- GeS, N substituting for S in a sheet, 11.1% N: LDA (remark: doubtful: a missing or small moment may come from starting with too little spin, or none) work function φ 6.04 eV
- Mn₂Sc₂CSi₂ (space group I4/mmm, no. 139), (100) surface plane, 5.7 Å film: r²SCAN (remark: doubtful) work function φ 3.90 eV
- Zn₄Sc₃Si₂ (space group P6̄2m, no. 189), (101̄0) surface plane, 11.1 Å film: LDA work function φ 3.20 eV
- Zn₂V₃N (space group P4₁32, no. 213), (001) surface plane, 4.9 Å film: r²SCAN+rVV10 work function φ 4.18 eV
- InPd₂Th₂ (space group P4/mbm, no. 127), (100) surface plane, 15.6 Å film: r²SCAN+D3(BJ)-ATM+SOC work function φ 3.21 eV
- Ta₃C₂ (space group R3̄c, no. 167), (101̄1) surface plane, 9.0 Å film: MS-B86bl work function φ 3.46 eV
- NbNi3 (space group P63/mmc), (0001) surface, 4.3 Å film: HSE03 work function φ 4.85 eV
- Sn₄AuNi (space group P2₁/c, no. 14), (010) surface plane, 12.7 Å film: r²SCAN work function φ 4.45 eV
- Mg6RhAg2 (space group P-3m1), (0001) surface, 8.7 Å film: vdW-DF work function φ 2.62 eV
- Cu₆Ag (space group Immm, no. 71), (100) surface plane, 6.6 Å film: HSE06 work function φ 4.16 eV
- Ni₃Sb₂As₂ (space group P2₁/c, no. 14), (010) surface plane, 15.9 Å film: HISS work function φ 4.98 eV
- Zn₃Ni₄Ge (space group I4/mmm, no. 139), (100) surface plane, 7.7 Å film: HISS work function φ 4.54 eV
- InRh₃ (space group Pmmn, no. 59), (100) surface plane, 4.5 Å film: HSE12 work function φ 4.59 eV
- AgAs₂ (space group P2₁/c, no. 14), (001) surface plane, 3.9 Å film: GGA-PBEsol (remark: doubtful) work function φ 4.93 eV
- Al₂GaC (space group P6₃/mmc, no. 194), (101̄0) surface plane, 7.9 Å film: GAM work function φ 4.01 eV
- AlRu₂Mo (space group P4/mmm, no. 123), (110) surface plane, 8.4 Å film: r²SCAN work function φ 4.80 eV
- Ru₂VMg (space group P4/mmm, no. 123), (110) surface plane, 6.3 Å film: GGA-PBEsol work function φ 4.54 eV
- Y₃Si, film, in (010) orientation,, about 14 Å thick: GGA-PBEsol work function φ 2.97 eV
- Ru₄YP₂ (space group P4₂/mnm, no. 136), (001) surface plane, 3.7 Å film: r²SCAN work function φ 4.23 eV
- Cu₆TaTi₂ (space group P6/mmm, no. 191), (112̄0) surface plane, 10.9 Å film: r²SCAN work function φ 4.88 eV
- PtHf₆Te₂ (space group P6̄2m, no. 189), (101̄0) surface plane, 19.8 Å film: rMS-RPBEl work function φ 3.67 eV
- CaPt3P (space group I4mm), (100) surface, 8.0 Å film: r²SCAN+SOC work function φ 3.94 eV
- Al₂Cr₂V₃ (space group R3̄m, no. 166), (101̄1) surface plane, 14.3 Å film: GGA-PBEsol (remark: doubtful) work function φ 4.39 eV
- GaPt₃, film, in (101) orientation,, about 9 Å thick: EV93 work function φ 4.47 eV
- GaZn₂Ag₈ (space group C2/m, no. 12), (110) surface plane, 7.8 Å film: SOGGA work function φ 4.21 eV
- Al₂In₃Ti₃, film, in (101̄0) orientation,, about 13 Å thick (on the ordered crystal's own axes), with Ga for the outermost Al: r²SCAN work function φ 3.92 eV
- Al₂PtBa (space group R3m, no. 160), (112̄0) surface plane, 6.5 Å film: rMS-RPBEl work function φ 2.81 eV
- Ni₆Ir₂Mn (space group P1̄, no. 2), (001) surface plane, 21.6 Å film: vdW-DF-C09 (remark: not the ground state; doubtful) work function φ 4.57 eV
- CaIr2GaSi, (100) film, about 8 Å thick (on the ordered crystal's own axes): HSE06 work function φ 4.15 eV
- Au₂RhNb₂ (space group Immm, no. 71), (110) surface plane, 9.3 Å film: r²SCAN work function φ 4.80 eV
- Zn₂LaAs₂ (space group P3̄m1, no. 164), (101̄1) surface plane, 9.7 Å film: r²SCAN work function φ 3.26 eV
- α-polonium, (311) surface plane, 5.0 Å film: optPBE-vdW work function φ 4.91 eV